DFT results

r²SCAN run on tetragonal TaOBr₃ (tantalum oxytribromide) (space group I4/mmm, No. 139) finished: high-frequency dielectric constant = 3.28, lowest Γ-point optical vibrational wavenumber = 5 cm-1, highest Γ-point phonon frequency including LO–TO splitting = 897 cm-1, mean polar phonon frequency = 94 cm-1
r²SCAN run on trigonal GeTc₂O₆ (space group P3̄1m, No. 162) finished: average volume per atom = 9.9 Å3/atom
r2SCAN+rVV10 run on monoclinic HgAg₂SiSe₃S (space group Cm, No. 8) finished: G = 11 GPa, Young's modulus = 31 GPa
r²SCAN run on NbVO5 (space group Cm) finished: electronic part of the relative permittivity at the r²SCAN level = 5.14
r²SCAN run on hexagonal Hg₃Er (space group P6₃/mmc, No. 194) finished: formation energy per atom = -0.40 eV/atom
r2SCAN+U run on tetragonal TiPt₂O₆ (space group P4₂/mnm, No. 136), (2 1 0) facet (remark: may be polar) finished: E_surf = 1.76 J/m^2
r²SCAN run on Ti7MnFe16Si8 (space group I4mm), (100) surface finished: E_surf = 2.57 J/m^2
r²SCAN run on orthorhombic AlZnGeN₃ (space group C222, No. 21), (1 0 1) facet finished: E_surf = 2.08 J/m^2
r²SCAN run on Ag4Zn (space group I4/m) finished: bulk elastic modulus = 105 GPa
r2SCAN+rVV10 run on CaPb4Se5 (space group P4/nmm), (001) surface finished: E_surf = 0.37 J/m^2
r²SCAN run on orthorhombic HgCa₂As₂ (space group Cmc2₁, No. 36) finished: bulk elastic modulus = 47 GPa
HSE run on ZrHI3 (space group Ima2) finished: calculated Eg (direct) = 2.77 eV
r²SCAN run on tetragonal Al₆HgSr₄O₁₄ (space group P4₂/mnm, No. 136) finished: G = 42 GPa, Young's modulus = 106 GPa
GGA-PBEsol run on orthorhombic In₂CsSbAs (space group Pmmn, No. 59) finished: minimum eigenvalue of the electron-phonon resistivity tensor ρe-ph at 300 K = 15.86 μΩ·cm, ratio of the resistivity along the least conductive direction to that along the most conductive = 42.50, phonon-limited electrical resistivity at 77 K from the Ziman formula = 8.14 μΩ·cm, phonon-limited temperature coefficient of resistivity α (300 K) = 0.341 % per K, Drude transport lifetime τtr at T = 300 K = 10.5 fs, ħω_p (PBEsol) = 3.57 eV
r²SCAN run on rhombohedral Be₆ScC₄ (space group R3̄m, No. 166) finished: bulk resistivity at room temperature = 12.3 μΩ·cm
r2SCAN fit to orders run on orthorhombic Ta₂EuO₆ (space group Pnma, No. 62), transition: Néel finished: molecular-field Néel point (fit to ordered spin states) = 19 K, paramagnetic Curie temperature θp by total-energy mapping of magnetic orders = -32 K